DFT results

compound, space group, case, functional, remark, result
Ti3Sn, "Pm-3m, No. 221", -, MACE-MPA-0 (machine-learned potential), -, mean atomic volume 18.0 Å^3/atom
Cr2Fe4CoRu, "P-4m2, No. 115", 1/1 superlattice, vdW-DF2, doubtful, calculated band gap 0.00 eV